Calculations on the surface reaction MoO2Cl2(ads) + Al(ads) → MoO2Cl(ads) + AlCl(ads) on Mo(110) with RPBE//rev-vdW-DF2 (remark: this method puts whole depositions too far uphill) yield a Δ_rE for separately adsorbed species of -0.55 eV.
Calculations on gaseous HfCl3(NHMe) (name: trichloro(methylamido)hafnium) with ωB97M-V without VV10//ωB97X-D3(BJ) yield a permanent dipole moment of 3.02 D.
Calculations on an O atom (bonded to 2 In and 2 Zn; 3.16 Å from the defect) at an O vacancy (charge +2; the missing O was bonded to 3 In and 1 Zn; nearest metals In at 2.4 Å, In at 2.5 Å, Zn at 2.7 Å, In at 2.9 Å and Zn at 3.1 Å) in amorphous phase of In-Ga-Zn-O with 5:1:6 cation stoichiometry with LAK on r2SCAN geometries (remark: such values missed their lab check; a learned potential made the glass) yield a ¹⁷O quadrupole coupling constant (C_Q) of -2.93 MHz.
With harmonic transition-state theory on RPBE//rev-vdW-DF2, we obtain for the reaction SiCl2* → SiCl* + Cl* on Si-terminated CoSi2(111) precovered with 16.1 Si per nm² (1.12 nm² cell) a log10(k_1/s⁻¹), forward step, T = 200 °C of 6.4, a log10(k_1/s⁻¹), forward step, T = 300 °C of 7.5, a log10(k_1/s⁻¹), forward step, T = 400 °C of 8.3, a log10 of the reverse rate constant in s⁻¹ at 300 °C, per site at unit coverages of 4.9 and a log10 of the fraction of gas-phase collisions with the surface that lead to reaction at 300 °C of -0.5.
Calculations on the 5-cation-layer rutile (P42/mnm) TiO2(101) slab in vacuum (nothing adsorbed on either face) with r2SCAN+rVV10 (remark: not checked against measurements) yield a size of the in-plane polar shift between the cation and anion sublattices in the middle of the film of 0.052 Å and a magnitude of the out-of-plane cation off-centering relative to the anions at the slab center of 0.004 Å.
Calculations on KBi2 intermetallic [Fd-3m] (structure optimized with r2SCAN) with PBEsol (remark: without dispersion, so weakly bound layers or chains may lie too far apart) yield a ballistic-limit conductance per cross-sectional area, current crossing the (001) plane of 0.509 ×10¹⁵ S/m², a ballistic-limit conductance per cross-sectional area, current crossing the (110) plane of 0.514 ×10¹⁵ S/m² and a ballistic-limit conductance per cross-sectional area, current crossing the (111) plane of 0.462 ×10¹⁵ S/m².
Calculations on a C atom (bonded to H, 2 C and Co; one of 5 alike) of intact adsorbed CoCp(CO)2 on bare (0001) surface of α-Al2O3 (coverage 0.73 × 10¹⁴ cm⁻²) with r2SCAN on r2SCAN+rVV10 geometries yield an initial-state Bader charge of C (no core hole) of -0.12 e, a q_Bader(C) with the core hole (hole charge included) of -1.23 e, an extra electrons in the adsorbate's Bader volumes with the core hole relative to the ground state (overestimate of charge transfer) of 0.10 and a spread of the C 1s initial-state shifts across like atoms (highest minus lowest) of 0.58 eV.
Calculations on the reaction Ge-O + H2O → Ge-OH + H-O of one molecule with one Ge-O bond in glassy GeO2 (product structure from scission of a representative 1.75 Å bond in a 132° Ge–O–Ge bridge, target Ge originally bound to 4 O, departing O to 2 Ge) with r2SCAN+rVV10 (remark: a learned potential made the glass; the attacked bond doesn't fully break) yield a Bader atomic charge Q of the attacked germanium centre of 2.51 e, a Bader charge q(O) of the leaving atom of -1.31 e, a net Bader charge on the reacting molecule's O of -1.24 e and a QTAIM charge of the transferred H atom of 0.69 e.
Calculations on the Sc_Ga defect in beta-gallia (octahedral Ga site, neutral charge state, defect concentration 1 × 10²⁰ cm⁻³) with PBEsol (partly with r2SCAN force constants) + T-matrix and Boltzmann transport (remark: the same calculation in r2SCAN missed its lab check) yield an average phonon-defect scattering rate at 1.5 THz due to force-constant changes only of 0.32 ns⁻¹, an average phonon-defect scattering rate at 2 THz due to force-constant changes only of 1.3 ns⁻¹, an average phonon-defect scattering rate at 3 THz due to force-constant changes only of 14 ns⁻¹, an average phonon-defect scattering rate at 4 THz due to force-constant changes only of 20 ns⁻¹ and an average phonon-defect scattering rate at 6 THz due to force-constant changes only of 12 ns⁻¹.
Calculations on gallium and niobium co-doped ZrO2, monoclinic P21/c polymorph, 3.12% and 3.12% of cation sites respectively (no applied stress, one SQS realization with cell contents Zr30GaNbO64) with r2SCAN+rVV10 yield a volumetric mass density of 5.844 g cm⁻³ and an effective polar vibrational mode frequency of 345 cm⁻¹.
With DD-r2SCAN, we obtain for the Rh_Hf defect in monoclinic hafnium dioxide [P2_1/c] (total magnetization (μB): 1 for q = -2, 0 for q = -3, metastable minimum for q = -3) (remark: a lower electronic state was found; such values missed their lab check) a vertical photoionization energy for electron emission from charge state -3 of 3.35 eV.
Calculations on Li2RhGa intermetallic [F-43m] (structure optimized with r2SCAN) with PBEsol yield a v_F (Fermi-surface average) of 8.23 ×10⁵ m/s.
Calculations on the gas-phase ligand exchange GaF3 + Si2H6 → GaHF2 + SiH3SiH2F with ωB97M-V//ωB97X-D3(BJ) (remark: not checked against measurements) yield an enthalpy of the singlet transition state relative to the separated reactants at 298 K of 2.6 kJ mol⁻¹.
Calculations on an isolated pair of neutral Ba and Os atoms (lowest electronic state found, head-on collision, by centre-of-mass energy) with scalar-relativistic CCSD(T) (remark: not checked against measurements; less sure, as one determinant describes the pair poorly) yield a minimum approach distance at an energy of 300 eV of 1.021 Å.
With PBEsol, we obtain for the Al adatom on Al-terminated CsCl-type NiAl(100) (ideal cut, lowest-energy termination) (remark: the same calculation in r2SCAN missed its lab check on pure metals' adatoms; this ideal face wouldn't be stable in equilibrium) an E_m of 1.01 eV and an activation energy for diffusion (formation + migration), stoichiometric crystal at 300 °C of 1.53 eV.
Calculations on single Hf atom on freestanding 1T-SnS2 monolayer with one S vacancy in the top S layer with HSE06+rVV10 on r2SCAN+rVV10 geometries (remark: not checked against measurements; may not be converged; a trap on the path costs more to leave; from below, a trap on the path costs more to leave; the highest hop lies on one face, not in the crossing) yield an E_a for penetration of the sheet from above, from the landing site of 0.77 eV and a crossing barrier from the lower face to the upper face, with the landed adatom as initial state of 1.56 eV.